DFT results

| Formula | Symmetry | Method | Hill shear modulus [GPa] | E_Hill [GPa] | Hill-averaged Poisson ratio | Vickers hardness predicted by an empirical model [GPa] | Polycrystalline longitudinal sound velocity [km/s] | Speed of sound (shear waves, polycrystal) [km/s] |
|---|---|---|---|---|---|---|---|---|
| monoclinic ordered InP0.75As0.25 | Cm | GFN1-xTB (tight binding) | 22.32 | 59.95 | 0.343 | 3.370 | 4.394 | 2.148 |